Simulation summary

[DFT (PBEsol)] orthorhombic AlN3ScY (Imm2) (remark: doubtful): CBM effective mass = 0.29 mₑ